Calculated properties

α-quartz silicon(IV) oxide (#154), pair made of a B atom occupying a Si lattice site and the Li interstitial, charge -1, spin 1/2, about C1 symmetry, nucleus: Si with 4 O at 1.66 to 1.75 Å and 1 Li at 2.60 Å, with the most spin by PBEsol on HSE06 geometries (remark: this charge is never the stable one; the isotropic part lacks core polarization) => isotropic ²⁹Si hyperfine coupling a -686 MHz, axial ²⁹Si hyperfine coupling b (A∥ = a + 2b) -30.3 MHz
BaTiO3-based perovskite alloy with 4 Ca on the Ba sublattice and 4 Zr on the Ti sublattice per 8 formula units, single SQS, zero stress, space group P1 by DFT (PBEsol) (remark: not checked against measurements) => highest zone-center optical phonon (40-atom cell, no LO-TO splitting) 795 cm-1
SrF2(111) surface, reaction Sr(acnac)2* → Sr vacancy + Sr(acnac)2(g) (acnac = 4-iminopent-2-en-2-olate) at a top Sr atom (originally bonded to 7 F), 1.29 nm² surface cell by r²SCAN+rVV10 (remark: not checked against measurements) => desorption energy of the etch product 5.02 eV
the reaction 2 Cu(hfac)(vtms)(g) → Cu(s) + Cu(hfac)2(g) + 2 vtms(g), hfac: hexafluoroacetylacetonate, vtms: vinyltrimethylsilane, SiC5H12 by ωB97M(2) with measured sublimation enthalpies (remark: the same calculation in ωB97M-V missed its lab check) => reaction enthalpy at 298 K 1.53 eV
gas-phase dissociative electron attachment e⁻ + VPhCl3 → VCl3 + Ph⁻ by ωB97M-V//ωB97X-D3(BJ) (remark: not checked against measurements; far from the other functionals) => thermochemical threshold energy at 0 K 0.94 eV
the reaction N2H4* → 2 NH2* on Rh(211) precovered with 2.8 CH2CHCH2 per nm², 1.07 nm² cell by rev-vdW-DF2 => N-N distance in the transition state (breaking bond) 2.01 Å, magnitude of the transition state's imaginary frequency (rigid slab) 267 cm-1, net Bader charge on the adsorbate in the transition state -0.10 e, zero-point correction to the forward barrier -0.12 eV
amorphous InGaZnO4 of low density (5.24 g/cm³), O atom (neighbours Zn at 1.95 Å (which has 4 O), Zn at 1.96 Å (3 O), Zn at 2.05 Å (3 O), In at 2.13 Å (5 O); 3.35 Å from the defect) at an O vacancy (charge 0; the missing O was bonded to 1 In and 2 Zn; nearest metals Zn at 1.6 Å, In at 1.8 Å, Zn at 2.1 Å, Zn at 3.8 Å and In at 4.0 Å), 1 eV broadening, energy scale calibrated to ZnO's measured peak by LAK with a full core hole on r²SCAN geometries (remark: not checked against measurements; a learned potential made the glass) => peak cross-section of the O K-edge absorption (1st of 4 peaks) 0.94 Mb, peak cross-section of the O K-edge absorption (2nd of 4 peaks) 0.69 Mb, peak cross-section of the O K-edge absorption (3rd of 4 peaks) 0.50 Mb, peak cross-section of the O K-edge absorption (4th of 4 peaks) 0.39 Mb
clean Mo(110) surface, band of the symmetric Mo-C stretch of C bonded to three Mo, O and W (mixed with the skeletal bend at C bonded to three Mo, O and W; the higher in wavenumber of 2 such; one mode per cell) at the reacting site after the step W(CO)6 → W(CO)5* + CO*, cell area 1.1 nm² by rev-vdW-DF2 (remark: the product may have lower forms) => mean length of the stretching bonds 2.244 Å